Within a learned potential, on a structure that the potential relaxed and DFT didn't, Li2Cu2O3 (Immm) is found to have a mean atomic volume of the structure optimised with a machine-learned potential and not with DFT of 10.68 Å³/atom, a MLIP formation energy (MLIP-relaxed structure, no DFT relaxation) of -1.327 eV per atom and a ML-potential decomposition energy (negative if stable, structure relaxed by the potential and not by DFT) of 46 meV/atom. Within r²SCAN+D4, N2S3Cl2 (thiodithiazyl dichloride) (P21, monoclinic) is found to have a ΔE_f of 0.18 eV per atom. Within HSE06, Cs2Cd3Te4 (P42/nnm, tetragonal) is found to have a calculated VBM–CBM gap of 2.06 eV. Measurements on Cs2Cd3Te4 (phase not stated) find a band gap of 2.5 eV. Within PBE, CaTi2Ga4 (I4/mmm, tetragonal) is found to have a ΔE_f of -0.44 eV per atom.